Simulation summary

Calculations on a Mo_i center in hexagonal GaN (charge +2, spin 1, about Cs symmetry, nucleus: Ga with 4 N at 1.83 to 2.06 Å and 1 Mo at 2.43 Å, 2.43 Å from the atom with the most spin, mean of 2 alike) with PBEsol on HSE06 geometries (remark: the isotropic part lacks core polarization) yield a gallium-69 contact hyperfine constant of -8.49 MHz and a dipolar hyperfine coupling T(⁶⁹Ga) (A∥ = A_iso + 2T) of 4.62 MHz.